Computed values

RPBE run on Mg (space group I4/mmm) (remark: not checked against measurements; the lattice has imaginary phonons at 295 K in one or more functionals) finished: G/A (ballistic) across (001) = 0.823 ×10¹⁵ S/m², G/A (ballistic) across (100) = 0.868 ×10¹⁵ S/m², G/A (ballistic) across (110) = 0.877 ×10¹⁵ S/m², G/A (ballistic) across (101) = 0.864 ×10¹⁵ S/m², G/A (ballistic) across (111) = 0.878 ×10¹⁵ S/m², orientation-averaged ballistic conductance per unit area = 0.872 ×10¹⁵ S/m²
HSE06 run on Ca2 Ge1 Pd3 (space group R-3m), relaxed using the r2SCAN functional finished: G/A (ballistic) across (0001) = 0.350 ×10¹⁵ S/m², G/A (ballistic) across (10-10) = 0.238 ×10¹⁵ S/m², G/A (ballistic) across (11-20) = 0.239 ×10¹⁵ S/m², G/A (ballistic) across (10-11) = 0.252 ×10¹⁵ S/m²
PBEsol run on Mg1 Ru2 Sc3 (space group P4/mmm) (remark: not checked against measurements) finished: G/A (ballistic) across (001) = 0.597 ×10¹⁵ S/m², G/A (ballistic) across (100) = 0.536 ×10¹⁵ S/m², G/A (ballistic) across (110) = 0.606 ×10¹⁵ S/m², G/A (ballistic) across (101) = 0.585 ×10¹⁵ S/m², G/A (ballistic) across (111) = 0.620 ×10¹⁵ S/m², orientation-averaged ballistic conductance per unit area = 0.628 ×10¹⁵ S/m²
r2SCAN with spin–orbit coupling run on Co1 Hf1 P1 (space group Pnma), relaxed using the r2SCAN functional, b the shortest axis and c the longest (remark: its Fermi surface is small, so slight doping could change this greatly) finished: G/A (ballistic) across (001) = 0.0407 ×10¹⁵ S/m², G/A (ballistic) across (100) = 0.0381 ×10¹⁵ S/m², G/A (ballistic) across (010) = 0.0566 ×10¹⁵ S/m², G/A (ballistic) across (110) = 0.0532 ×10¹⁵ S/m², G/A (ballistic) across (101) = 0.0414 ×10¹⁵ S/m², G/A (ballistic) across (011) = 0.0543 ×10¹⁵ S/m²
r2SCAN run on B33 ZrNi, r2SCAN-optimized geometry with lattice parameters a < c < b (remark: the lattice has imaginary phonons at 295 K in one or more functionals) finished: G/A (ballistic) across (001) = 0.400 ×10¹⁵ S/m², G/A (ballistic) across (100) = 0.542 ×10¹⁵ S/m², G/A (ballistic) across (010) = 0.450 ×10¹⁵ S/m², G/A (ballistic) across (110) = 0.538 ×10¹⁵ S/m², G/A (ballistic) across (101) = 0.518 ×10¹⁵ S/m², G/A (ballistic) across (011) = 0.404 ×10¹⁵ S/m²
r2SCAN run on P1 Pt5 Zn1 (space group P4/mmm), relaxed using the r2SCAN functional finished: G/A (ballistic) across (001) = 0.487 ×10¹⁵ S/m², G/A (ballistic) across (100) = 0.495 ×10¹⁵ S/m², G/A (ballistic) across (110) = 0.498 ×10¹⁵ S/m², G/A (ballistic) across (101) = 0.505 ×10¹⁵ S/m², G/A (ballistic) across (111) = 0.507 ×10¹⁵ S/m²
r2SCAN run on half-Heusler MgNiSb (space group F-43m) (remark: not checked against measurements) finished: G/A (ballistic) across (001) = 0.709 ×10¹⁵ S/m², G/A (ballistic) across (110) = 0.697 ×10¹⁵ S/m², G/A (ballistic) across (111) = 0.738 ×10¹⁵ S/m², orientation-averaged ballistic conductance per unit area = 0.716 ×10¹⁵ S/m²
r2SCAN run on Br2 La2 P1 (space group P-3m1), relaxed using the r2SCAN functional (remark: without dispersion, so weakly bound layers or chains may lie too far apart) finished: G/A (ballistic) across (0001) = 0.0263 ×10¹⁵ S/m², G/A (ballistic) across (10-10) = 0.275 ×10¹⁵ S/m², G/A (ballistic) across (11-20) = 0.277 ×10¹⁵ S/m², G/A (ballistic) across (10-11) = 0.259 ×10¹⁵ S/m²
HSE06 run on Bi3 Sr2 (space group Pnna), structure relaxed with r2SCAN, axes chosen so that a > b > c (remark: without dispersion, so weakly bound layers or chains may lie too far apart) finished: G/A (ballistic) across (111) = 0.190 ×10¹⁵ S/m²
PBEsol run on MoSi2-type Au2Al, relaxed using the r2SCAN functional (remark: the lattice has imaginary phonons at 295 K in one or more functionals) finished: G/A (ballistic) across (001) = 0.585 ×10¹⁵ S/m², G/A (ballistic) across (100) = 0.723 ×10¹⁵ S/m², G/A (ballistic) across (110) = 0.729 ×10¹⁵ S/m², G/A (ballistic) across (101) = 0.702 ×10¹⁵ S/m², G/A (ballistic) across (111) = 0.720 ×10¹⁵ S/m²
HSE06 run on CoIn3 (space group P42/mnm), r2SCAN structure finished: G/A (ballistic) across (001) = 0.175 ×10¹⁵ S/m², G/A (ballistic) across (100) = 0.169 ×10¹⁵ S/m², G/A (ballistic) across (110) = 0.162 ×10¹⁵ S/m², G/A (ballistic) across (101) = 0.166 ×10¹⁵ S/m², G/A (ballistic) across (111) = 0.168 ×10¹⁵ S/m²
PBEsol run on La1 Pt1 (space group Cmcm) (remark: not checked against measurements) finished: G/A (ballistic) across (001) = 0.810 ×10¹⁵ S/m², G/A (ballistic) across (100) = 0.634 ×10¹⁵ S/m², G/A (ballistic) across (010) = 0.548 ×10¹⁵ S/m², G/A (ballistic) across (110) = 0.642 ×10¹⁵ S/m², G/A (ballistic) across (101) = 0.751 ×10¹⁵ S/m², G/A (ballistic) across (011) = 0.773 ×10¹⁵ S/m²
PBEsol run on C54 TiSi2 (space group Fddd), a < b < c (remark: not checked against measurements) finished: G/A (ballistic) across (111) = 0.638 ×10¹⁵ S/m², orientation-averaged ballistic conductance per unit area = 0.619 ×10¹⁵ S/m²
RPBE run on RhTe (space group P63/mmc) (remark: not checked against measurements) finished: G/A (ballistic) across (0001) = 0.919 ×10¹⁵ S/m², G/A (ballistic) across (10-10) = 0.690 ×10¹⁵ S/m², G/A (ballistic) across (11-20) = 0.705 ×10¹⁵ S/m², G/A (ballistic) across (10-11) = 0.739 ×10¹⁵ S/m², orientation-averaged ballistic conductance per unit area = 0.753 ×10¹⁵ S/m²
r2SCAN run on Au3 K1 Sn3 (space group Pmmn), structure optimized with r2SCAN, axes chosen so that c > b > a finished: G/A (ballistic) across (001) = 0.394 ×10¹⁵ S/m², G/A (ballistic) across (100) = 0.401 ×10¹⁵ S/m², G/A (ballistic) across (010) = 0.312 ×10¹⁵ S/m², G/A (ballistic) across (110) = 0.382 ×10¹⁵ S/m², G/A (ballistic) across (101) = 0.394 ×10¹⁵ S/m², G/A (ballistic) across (011) = 0.338 ×10¹⁵ S/m²
LAK run on NiAs-type CuSn, relaxed using the r2SCAN functional finished: G/A (ballistic) across (0001) = 0.779 ×10¹⁵ S/m², G/A (ballistic) across (10-10) = 0.810 ×10¹⁵ S/m², G/A (ballistic) across (11-20) = 0.809 ×10¹⁵ S/m², G/A (ballistic) across (10-11) = 0.783 ×10¹⁵ S/m²